Simulation summary

Mn substituting for Al at the Σ5 (310)[001] symmetric tilt grain boundary in L12 Al3Sc (0.95 solute atoms per nm²) was studied in DFT (r2SCAN), where its minimum Mn-Al distance equals 2.54 angstrom, its minimum Mn-Sc distance equals 3.12 angstrom, its increase in normal expansion over the pure, solute-free grain boundary equals -0.03 angstrom and its magnetic moment of the Mn impurity equals 3.08 μB.